A surface Ti atom (bonded to 5 N, and to Cl of the adsorbate; 0.1 Å below the adsorbate-free surface's top heavy atom; one of 2 alike) beside intact adsorbed SiCl2 on clean TiN(100) (surface concentration Γ = 0.86 nm⁻²) was studied in PBEsol ΔSCF on r²SCAN+rVV10 geometries (remark: its lab check passed, but had no case like this; its calibration, in a metal, may not carry over), where its Ti 2p3/2 core-level binding energy relative to E_F (calibrated against one experimental peak) equals 454.76 eV. A surface Ti atom (bonded to 5 O, and to F of the adsorbate; 1.2 Å below the adsorbate-free surface's top heavy atom; one of 2 alike) beside reacted MoF6 (split into F4MoO (with O from the slab, on O and Ti) and 2 × F (on Ti)) on clean rutile-TiO2(110) slab (surface concentration Γ = 0.87 nm⁻²) was studied in r²SCAN ΔSCF on r²SCAN+rVV10 geometries (remark: its lab check passed, but had no case like this; its calibration, in a metal, may not carry over; other products may be lower; less sure for a transition metal in a compound), where its Ti 2p3/2 binding energy (referenced to the vacuum level of the adsorbate-free surface, calibrated to one measured line) equals 463.69 eV. Within r²SCAN ΔSCF on r²SCAN+rVV10 geometries, a Ti atom (bonded to 4 Cl, and to O of the surface) of intact adsorbed TiCl4 on fluorinated monoclinic HfO2(001), with 7.6 bridging F per nm² (coverage 0.95 per nm²) (remark: its lab check passed, but had no case like this; one of several forms of this termination; the surface is metastable, as it has a lower form; its calibration, in a metal, may not carry over; less sure, as electrons probably drifted into a level that the hole pulls down; less sure for a transition metal in a compound) is found to have a Ti 2p3/2 binding energy (referenced to the vacuum level of the adsorbate-free surface, calibrated to one measured line) of 463.99 eV.